Simulation summary

(100)-oriented tetragonal Au3AgIn5 surface in I-4m2, no. 119, 4.6 Å film by r2SCAN meta-GGA → D(E) averaged from about 0.2 eV below to about 0.2 eV above EF 0.336 states/eV per atom
tetragonal FeCo5 in P4/mmm, no. 123 by PBEsol+SOC → D(E) averaged from about 0.2 eV below to about 0.2 eV above EF 1.061 states/eV per atom, maximum local spin moment 2.420 μB, maximum absolute local orbital moment 0.074 μB
rhombohedral ScHCl in R-3m, no. 166, 2D sheet, 2 layers by vdW-DF-C09 → D(E) averaged from about 0.2 eV below to about 0.2 eV above EF 0.207 states/eV per atom
(001)-oriented monoclinic Ag2Cu3Al surface in P2/m, no. 10, 13.1 Å film by HSE06 hybrid DFT → D(E) averaged from about 0.2 eV below to about 0.2 eV above EF 0.234 states/eV per atom
(100)-oriented orthorhombic TiV2WN2 surface in Imm2, no. 44, 5.9 Å film by r2SCAN+SOC → D(E) averaged from about 0.2 eV below to about 0.2 eV above EF 0.895 states/eV per atom
(100)-oriented orthorhombic LaFe2AlO6 surface in Imm2, no. 44, 8.4 Å film by DFT (PBEsol) → D(E) averaged from about 0.2 eV below to about 0.2 eV above EF 0.498 states/eV per atom, spin polarization ratio near the Fermi energy -69.89 %, maximum local spin moment 3.458 μB
Sc3Rh in Pnma, (110) surface, 7.8 Å film by WC → D(E) averaged from about 0.2 eV below to about 0.2 eV above EF 1.468 states/eV per atom
(10-10)-oriented rhombohedral In5Bi surface in R32, no. 155, 6.6 Å film by r2SCAN meta-GGA (remark: doubtful: the cells may differ in a second way, such as a distortion that only some of them made, so their differences needn't come from the stated change) → D(E) averaged from about 0.2 eV below to about 0.2 eV above EF 0.389 states/eV per atom
(100)-oriented tetragonal Ir3Rh surface in I4/mmm, no. 139, 3.8 Å film by BLYP → D(E) averaged from about 0.2 eV below to about 0.2 eV above EF 1.988 states/eV per atom
(110)-oriented tetragonal Sc3ZnAl2 surface in P4/mmm, no. 123, 9.3 Å film by r2SCAN meta-GGA → D(E) averaged from about 0.2 eV below to about 0.2 eV above EF 0.622 states/eV per atom
Ti2RuSi2, (100) film, about 9 Å thick (on the ordered crystal's own axes), with V for the outermost Ti by HISS → D(E) averaged from about 0.2 eV below to about 0.2 eV above EF 0.496 states/eV per atom
(110)-oriented tetragonal Hf2RuRh surface in P4/mmm, no. 123, 9.1 Å film by r2SCAN meta-GGA → D(E) averaged from about 0.2 eV below to about 0.2 eV above EF 0.426 states/eV per atom